Compound, Space group, Functional, "Near-Fermi-level density of states (DOS, window half-width ≈ 0.4 eV) [states/eV per atom]"
Y25Sb5Se19Cl, C2, r2SCAN+SOC, 0.476
LaCuGa, P31m, DFT-HSE06, 0.487